compound & system & method & remark & mean length of the bonds involved in the stretch [Å] \\
\hline
(2×1) reconstruction of clean Si(001) & band of the Si-H stretch of SiH bonded to Ge and two Si (one mode per cell) at the reacting site after the step Si2H6(g) → Si2H5* + H* (at the two atoms of one dimer (bare Si and bare Ge)), lateral cell size 2.4 nm² & rev-vdW-DF2 & the product may have lower forms & 1.506 \\
hydroxylated α-cristobalite SiO$_2$(101) (single silanols, 4.9 OH/nm²) & band of the N-C stretch of CH2 bonded to C and N (mixed with the rock of CH3 bonded to C; the lower in wavenumber of 2 such; one mode per cell) at the reacting site after the step O-H* + Hf(NEtMe)4 → O-Hf(NEtMe)3* + HNEtMe, lateral cell size 1.6 nm² & rev-vdW-DF2 & the product may have lower forms & 1.485 \\